{"formula": "bare Ir(111) surface", "case": "surface Ir atom (bonded to 9 Ir, and to 2 C and Co of the adsorbate; 0.2 Å above the adsorbate-free surface's top heavy atom) beside intact adsorbed CoCp2, surface coverage 0.98 nm⁻²", "xc": "r²SCAN ΔSCF on r²SCAN+rVV10 geometries", "remark": "its lab check passed, but had no case like this; partly dissociated, with a bond stretched by over 18%", "Ir 4f7/2 binding energy (referenced to the Fermi level, calibrated to one measured line) [eV]": 60.61, "Ir 4f7/2 binding energy shift relative to the substrate peak [eV]": -0.20, "Ir 4f7/2 core-level shift excluding final-state screening, relative to the same line of the substrate [eV]": -0.28, "Ir 4f7/2 XPS shift due to final-state effects, measured from the substrate's own peak [eV]": 0.08}